According to optB88-vdW, InGaAl2P4 (I-42m) has a calculated Eg (direct) of 1.868 eV.
According to PBEsol, a nitrogen dopant on an oxygen site (N_{O}) (site 3 of 4) in ordered Sn₀.₂₅Ge₀.₇₅O₂ (Pmmm) (site fraction 1/32) has a net spin magnetic moment per cell of 1 Bohr magnetons and a maximum site-projected spin moment of 0.585 Bohr magnetons.
According to HISS, Zr₃Te₂ (I4/mmm) has a density of states within about 0.4 eV of the Fermi energy of 0.382 states/eV per atom.
According to PBEsol, a neutral S-on-Sn antisite (next to 2 Se and 4 Te) in Sn2SSeTe2 (C2/m) (36-atom cell) has a density of states within about 0.4 eV of the Fermi energy of 0.320 states/eV per atom.
At the HSE06 level, a (100) slab of CoBa₂B₂O₆ (C2/m) (8.3 Å slab) (remark: not the ground state) shows a net magnetization of 0.27 Bohr magnetons per atom.
At the PBEsol level, a (010) slab of Pt₂B (Pnnm) (11.2 Å slab) (remark: doubtful) shows a density of states within about 0.2 eV of the Fermi energy of 0.437 states/eV per atom.
According to LDA, a neutral iodine vacancy (V_{I}) (next to 1 Bi, 8 I, 4 O and 4 Y) in BiYO₂I₂ (P4mm) (supercell size: 24 atoms, reference: pure elements) has a formation energy E_f of 4.34 eV.
According to vdW-DF-C09, the (100) surface of Ca2MoN3 (P-1) (9.8 Å film) (remark: doubtful: it includes the strain energy of another functional's geometry) has a surface energy γ of 1.35 J m-2.
At the BEEF-vdW level, VW3Cr4 (P4/mmm) (remark: doubtful: it includes the strain energy of another functional's geometry) shows a formation energy of 0.00 eV atom⁻¹.
According to r2SCAN, a (100) slab of Sn₂AuPtSr (P4/nmm) (7.0 Å slab) (remark: doubtful: the cell's symmetry or starting geometry may have kept it from a lower structure) has an electron work function of 3.89 eV.
According to r2SCAN, a (100) slab of RhTa₂ (I4/mcm) (12.5 Å slab) has a density of states within about 0.2 eV of the Fermi energy of 0.897 states/eV per atom.
According to PET-OMat-S (machine-learned potential), B substituting for Si in Cu2FeSiS4 (Pmn21) (1 in 4) has a substitution energy E_sub of 0.74 eV.
At the r2SCAN level, a lanthanum dopant on a cadmium site (La_{Cd}) in ordered Cd₀.₄Zn₀.₆O (Imm2) (site fraction 1/6) shows a unit-cell parameter a of 3.359 Å, a cell length b of 16.93 Å, a unit-cell edge length c of 4.825 Å, an average bond length at the dopant site (4 nearest neighbors) of 2.290 Å and an atomic volume change ΔΩ/Ω0 of 2.463 %.
At the r2SCAN+D3(BJ) level, a neutral interstitial boron atom (Bᵢ) in vanadium digermanide (I4/mmm) (27-atom host supercell, V-rich regime) shows a formation energy E_f of 1.01 eV.
At the HSE12s level, Cd substituting for Zn in Mg5Ag2Zn (Pbam) (1 in 4) shows a density of states within about 0.4 eV of the Fermi energy of 0.258 states/eV per atom.
According to PBEsol+DMFT, a neutral Cu-on-Sn antisite (site 1 of 2) in CuGaSn3O8 (Cm) (26-atom cell) has a largest persistent d-electron local moment in the paramagnet of 0.965 Bohr magnetons and a largest equal-time local magnetic moment of any d shell of 0.992 Bohr magnetons.
According to HSE06, Ge6Si9Sb (P1) (middle pair) has a calculated largest energy gap near the Fermi level of 0.601 eV and a calculated E_gap (HOMO-LUMO) of 0.000 eV.
At the vdW-DF-cx level, the (110) surface of WRh3Al2 (P4/mmm) (12.1 Å film) (remark: doubtful: it includes the strain energy of another functional's geometry) shows a surface energy γ of 2.71 J m-2.
According to HSE03, Ga₅Co₆Ge (Cmmm) has a calculated Eg of 0.00 eV.
According to HSE06, the (001) surface of Au2GeBi2 (P-1) (9.0 Å film) has a calculated Eg of 0.00 eV.
At the HSE06 level, Mg3ZnCd2S4Se2 (P1) shows an atomic volume of 24.1 Å3/atom.
According to r2SCAN, a (110) slab of Al₅Ni₂CoRu₂ (P4mm) (4.2 Å slab) has an electron work function of 4.81 eV.
At the vdW-DF2 level, a sheet of NiC₄N₂H₈O₄ (C2/m) (1-layer) shows a maximum site-projected spin moment of 1.558 Bohr magnetons.
According to PET-MAD-S 1.6 (machine-learned potential), Sr₆AsP₂At₃ (C2/m) has an incompressibility of 26 GPa.
At the LDA level, MoK₂Cl₄Br₂ (C2/m) (remark: doubtful: it includes the strain energy of another functional's geometry) shows a formation energy of -1.52 eV atom⁻¹.
At the BEEF-vdW level, Ti₅C₂N₃ (Immm) shows a density of states within about 0.4 eV of the Fermi energy of 0.368 states/eV per atom.
At the optB88-vdW level, a barium dopant on a strontium site (Ba_{Sr}) (8-fold site) in AlZn₅Sr₆ (Cmmm) (8.33% Ba substitution) shows a density of states within about 0.4 eV of the Fermi energy of 0.641 states/eV per atom.
At the PET-OMat-S (machine-learned potential) level, NiMg₂Si (P6₃/mmc) shows a formation energy of -0.30 eV atom⁻¹.
According to PBEsol, VSc₂C₂ (C2/c) has an incompressibility of 142 GPa.
At the HSE06 level, a neutral interstitial hydrogen atom (Hᵢ) in InPdCa (P31m) (supercell of 27 atoms) shows a density of states within about 0.4 eV of the Fermi energy of 0.421 states/eV per atom.
According to vdW-DF3-opt2, a neutral native mercury interstitial (Hgᵢ) in Hg₃Cd₅S₄Se₄ (R3m) (supercell size: 48 atoms, reference: pure elements) (remark: doubtful: it includes the strain energy of another functional's geometry) has a formation energy E_f of 1.87 eV.
At the PET-OMAD-S (machine-learned potential) level, Pd2Au6Al (C2/m) shows a formation energy of -0.24 eV atom⁻¹.